Simulation summary

| compound | space group | case | functional | remark | result | observed |
|---|---|---|---|---|---|---|
| CoPtGeSi | Pmc21 | - | MACE-MPA-0 (machine-learned potential) | - | Voigt–Reuss–Hill shear modulus 75.57 GPa; isotropic Young's modulus in the Voigt–Reuss–Hill (VRH) scheme 198.2 GPa; Voigt-Reuss-Hill Poisson ratio ν_VRH 0.311; aggregate compressional wave velocity VP 5.152 km/s; speed of sound (shear waves, polycrystal) 2.697 km/s; θD from the mean sound velocity 371.1 K | - |
| fluorite-type PtSn2 | Fm-3m | +2% biaxial strain in the (111) plane | HSE | - | lowest zone-center optical phonon frequency (negative if imaginary) 116.9 1/cm | - |
| In2GaAlAs4 | R3m | - | HSE | - | enthalpy of formation -0.4 eV per atom | - |
| Ag3CoAl4 | P4/mmm | - | r2SCAN+rVV10 | - | volume 15 Å³ per atom | - |
| YFI2 | P63/mmc | -1.5% isotropic strain within the (11-20) plane | rVV10 | - | calculated Eg (direct) 2.439 eV | - |
| InYScAl | F-43m | - | HSE | - | lowest zone-center optical phonon frequency (negative if imaginary) 152.7 1/cm | - |
| wurtzite cadmium selenide | P63mc | -1.5% isotropic strain within the (0001) plane | r2SCAN0 | - | calculated energy band gap 2.6 eV | unstrained CdSe (P63mc): band gap = 1.7 eV (bulk) |
| Rb2SrSnS4 | I-42m | cell parameters taken from K2SrSnS4 | GGA-PBEsol | - | total (electronic + ionic) dielectric constant 9 | - |
| LiSc2NbO6 | R3 | (0001) plane strained biaxially by +4.5%, remaining dimensions unchanged | r²SCAN | - | calculated energy band gap 4.1 eV | - |
| Ti2Ga3N5 | Imm2 | cell parameters taken from Sc2Ga3N5 | rev-vdW-DF2 | - | calculated energy band gap 0.0 eV | - |
| CaRh3SnGe | P-6m2 | - | r²SCAN | - | a-axis length 5.756 Å; cell parameter along the c axis 3.861 Å; mass per unit volume 8.095 g cm⁻³; mean nearest-neighbour (NN) spacing 2.653 Å; avg. distance from Sn to its 6 NNs 2.596 Å | - |
| Cs2TiBr4Cl2 | I4/mmm | cell parameters taken from Rb2TiBr4Cl2 | r²SCAN | - | mean nearest-neighbour (NN) spacing 2.713 Å; average Cs-site bond length (12 nearest neighbors) 3.680 Å | - |
| TaPd | P4/mmm | - | HSE | - | electronic density of states near the Fermi level (within about 0.2 eV) 0.533 states/eV per atom; ⟨vF⟩ 7.557 10⁵ m/s | - |
| TiRhAl2 | I4/mmm | under an applied pressure of 4.5 GPa | r2SCAN-L | - | electronic density of states near the Fermi level (within about 0.2 eV) 0.757 states/eV per atom; ⟨vF⟩ 2.396 10⁵ m/s; spin polarization around the Fermi energy 80.84 %; maximum spin magnetic moment on a single atom 0.927 μB | - |
| Y2In3Ga3N8 | P3m1 | - | GGA-PBEsol | - | volume 14 Å³ per atom | - |
| Nb3Rh2Pt | P4/mmm | - | OFR2 | - | volume 16 Å³ per atom | - |
| Mn2Fe2Ni | I4mm | - | r²SCAN | - | calculated energy band gap 0.0 eV | - |
| PdPt2Sn4 | Cm | - | r²SCAN | - | electronic density of states near the Fermi level (within about 0.4 eV) 0.327 states/eV per atom; frequency of the highest optical mode at Γ in the computed cell 197.1 1/cm; energy relative to the composition-weighted average of Pd3Sn4 and Pt3Sn4 in their C2/m forms -13.19 meV/atom | - |
| ZnTe (zinc telluride) | - | shear strain of +3% between the [001] and [110] directions | GGA-PBEsol | - | energy difference ΔE with respect to the unstrained lattice 2.534 meV/atom; shearing stress (τ) 0.970 GPa | - |
| Ti2Pt2GeSn | R3m | - | B3LYP | - | calculated Eg (direct) 2.211 eV | - |
| TiV2SiC4 | P3m1 | - | PET-OMAD-S (machine-learned potential) | - | enthalpy of formation 0.0 eV per atom | - |
| Lu4Au3Li | P4/mmm | - | GGA-PBEsol | - | lowest zone-center optical phonon frequency (negative if imaginary) 38.05 1/cm | - |
| InGa3P4 | R3m | - | GFN1-xTB (tight binding) | - | volume 23 Å³ per atom | - |
| In3GaPAs3 | Amm2 | - | HSE | without LO-TO splitting | ω_max(Γ) 304 1/cm | - |